strained cells' stresses (r2SCAN+rVV10) run on ordered MgTe0.75Se0.25 (P-4m2, #115) finished: longitudinal modulus, as AMSET was given it = 60 GPa
strained cells' stresses (r2SCAN+rVV10) run on KGaSb4 (Pnma), temperature: 600, carriers: electrons, doping: 19 finished: longitudinal modulus, as AMSET was given it = 51 GPa
strained cells' stresses (r2SCAN) run on ordered Sn0.875Ge0.125O2 (Immm, #71) finished: longitudinal modulus, as AMSET was given it = 345 GPa
strained cells' stresses (r2SCAN+rVV10) run on rhombohedral bismuth(III) telluride, temperature: 600, bands: hse06, carriers: holes, doping: 19 finished: longitudinal modulus, as AMSET was given it = 54 GPa
strained cells' stresses (r2SCAN+rVV10) run on wurtzite-derived Mg2SbN3 finished: longitudinal modulus, as AMSET was given it = 212 GPa
strained cells' stresses (r2SCAN) run on LiAlSi (F-43m) finished: longitudinal modulus, as AMSET was given it = 150 GPa
strained cells' stresses (r2SCAN+rVV10) run on Al2 Ge1 Te1 (I-42d, #122) finished: longitudinal modulus, as AMSET was given it = 101 GPa
strained cells' stresses (r2SCAN) run on Cu2 Ge1 S2 Te2 Zn1 (Pmn2_1, #31) finished: longitudinal modulus, as AMSET was given it = 102 GPa
strained cells' stresses (r2SCAN+rVV10) run on Sr3(BO3)As (P63/mmc), temperature: 900, bands: hse06, carriers: holes, doping: 19 finished: longitudinal modulus, as AMSET was given it = 118 GPa
strained cells' stresses (r2SCAN+rVV10) run on ordered GeSe0.75S0.25 (P-1, #2) finished: longitudinal modulus, as AMSET was given it = 57 GPa
strained cells' stresses (r2SCAN) run on Cd1 Cu2 Ge1 S1 Se3 (Cm, #8) finished: longitudinal modulus, as AMSET was given it = 102 GPa
strained cells' stresses (r2SCAN) run on C1 Cl1 La1 N2 (P2_1/m, #11) finished: longitudinal modulus, as AMSET was given it = 134 GPa
strained cells' stresses (r2SCAN+rVV10) run on ottemannite Sn2S3 (Pnma), temperature: 600, carriers: holes, doping: 19 finished: longitudinal modulus, as AMSET was given it = 56 GPa
strained cells' stresses (r2SCAN+rVV10) run on TaI2Br2 (Immm) finished: longitudinal modulus, as AMSET was given it = 33 GPa
strained cells' stresses (r2SCAN+rVV10) run on Ga2 S2 Te1 (I4_1md, #109) finished: longitudinal modulus, as AMSET was given it = 64 GPa
strained cells' stresses (r2SCAN) run on Bi2 Ca1 Mg2 (P-3m1, #164) finished: longitudinal modulus, as AMSET was given it = 74 GPa